Calculated properties

According to r2SCAN, CsK₂Rb₂F₅ (C2/m, monoclinic) (-2% [001] uniaxial strain) has a lowest optical phonon at the zone centre (negative if imaginary) of 50.06 cm⁻¹, a mean electronic relative permittivity of 2.072 and a long-wavelength refractive index (mean over directions) of 1.439.

According to PBEsol, MnVF₆ (R3̄, rhombohedral) has a transverse speed of sound in a polycrystal of 2.687 km/s and an elastic Debye temperature of 372.6 K.

According to r2SCAN, Ga₄SnSb₂Te (I4̄2m, tetragonal) has a lattice constant a of 6.162 Å, a lattice constant c of 12.39 Å, a density of 5.429 g/cm³, a mean distance to the nearest neighbour of 2.645 Å, a shortest distance from Te to its first shell of neighbours of 2.752 Å and a longest distance from Te to its first shell of neighbours of 2.752 Å.

At the r2SCAN level, GaN (gallium(III) nitride) (+3% (112̄0) biaxial strain) shows a strain normal to the (11-20) plane of -1.600 %.